Simulation summary

With DFT-PBEsol, we obtain for Hf4C3N in R-3m (+1.2% biaxial strain in the (11-20) plane) an out-of-plane strain ε_⊥ for the (11-20) orientation of -0.574 %.
Calculations on PbSi2C3 in P6_3mc ((11-20) in-plane biaxial strain of +1.5%) with DFT-PBEsol yield an out-of-plane strain ε_⊥ for the (11-20) orientation of -0.600 %.
Calculations on rhombohedral germanium telluride ((11-20) in-plane biaxial strain of -1.6%) with DFT-PBEsol yield an out-of-plane strain ε_⊥ for the (11-20) orientation of 0.710 %.
Calculations on GeSi2 in P3m1 ((11-20) in-plane biaxial strain of -2.4%) with DFT-PBEsol yield an out-of-plane strain ε_⊥ for the (11-20) orientation of 1.403 %.
Calculations on ordered Cd0.25Zn0.75S0.5Se0.5 in R3m ((11-20) in-plane biaxial strain of -1.2%) with DFT (r2SCAN) yield an out-of-plane strain ε_⊥ for the (11-20) orientation of 1.034 %.
With DFT-PBEsol, we obtain for InVC2 in R3m ((11-20) in-plane biaxial strain of +3%) an out-of-plane strain ε_⊥ for the (11-20) orientation of -2.559 %.
With DFT-PBE, we obtain for Cs4PbCl6 in R-3c ((11-20) in-plane biaxial strain of -1.6%) an out-of-plane strain ε_⊥ for the (11-20) orientation of 1.503 %.
Calculations on ordered In0.75Ga0.25Se in P3m1 ((11-20) in-plane biaxial strain of +0.5%) with PBE+D3(BJ) yield an out-of-plane strain ε_⊥ for the (11-20) orientation of -0.229 %.
With DFT-PBE, we obtain for wurtzite InSb in P63mc (-1% biaxial strain in the (11-20) plane) an out-of-plane strain ε_⊥ for the (11-20) orientation of 0.756 %.
With DFT (r2SCAN), we obtain for ScIn2YN4 in P3m1 (-1.5% biaxial strain in the (11-20) plane) an out-of-plane strain ε_⊥ for the (11-20) orientation of 1.685 %.
With DFT-PBE, we obtain for SiO2 (silica) in P6_322 ((11-20) in-plane biaxial strain of +0.75%) an out-of-plane strain ε_⊥ for the (11-20) orientation of -0.125 %.
Calculations on Ga5AlSb6 in P3m1 (+1.5% biaxial strain in the (11-20) plane) with DFT (r2SCAN) yield an out-of-plane strain ε_⊥ for the (11-20) orientation of -0.742 %.
With DFT-PBE, we obtain for HfZr2Ti3N6 in P3m1 ((11-20) in-plane biaxial strain of +1%) an out-of-plane strain ε_⊥ for the (11-20) orientation of -0.658 %.
Calculations on ferroelectric lithium tantalate in R3c ((11-20) in-plane biaxial strain of -2.4%) with DFT-PBEsol yield an out-of-plane strain ε_⊥ for the (11-20) orientation of 1.385 %.
Calculations on trigonal tellurium in P3_121 ((11-20) in-plane biaxial strain of -0.75%) with PBE+D3(BJ) yield an out-of-plane strain ε_⊥ for the (11-20) orientation of 0.614 %.
Calculations on In2NAs in R3m ((11-20) in-plane biaxial strain of +1.5%) with DFT-PBE yield an out-of-plane strain ε_⊥ for the (11-20) orientation of -1.300 %.